DFT results

- InGaZnO4 quenched into the amorphous state at 3 K ps⁻¹, O atom (neighbours Ga at 1.85 Å (which has 3 O), In at 2.19 Å (5 O), In at 2.20 Å (6 O); 3.21 Å from the defect) at an O vacancy (charge +1; the missing O was bonded to 1 Ga and 3 Zn; nearest metals Ga at 1.9 Å, Zn at 2.1 Å, Zn at 2.8 Å, Zn at 3.1 Å and Ga at 3.3 Å): HSE06 on r²SCAN geometries (remark: not checked against measurements; a learned potential made the glass; it may ionize in a larger cell; this form is never the stable one in HSE06) Fermi contact coupling A_iso of ¹⁷O -38.8 MHz, principal ¹⁷O hyperfine coupling constant of smallest magnitude -27.9 MHz, ¹⁷O hyperfine coupling Ayy (intermediate-magnitude principal value) -28.2 MHz, principal ¹⁷O hyperfine coupling constant of largest magnitude -60.3 MHz